Calculated properties

Within GGA-PBEsol, the (001) surface of Ir3Co4 in P-1 (11.6 Å film) is found to have a mean NN distance of 2.473 angstrom, a slab thickness d between the centres of the outermost atoms of 10.57 angstrom and a minimum atomic pair distance r_min of 2.371 angstrom.

Within HISS, CuI2O6 in P21 (remark: doubtful) is found to have a theoretical largest gap near EF of 4.512 eV.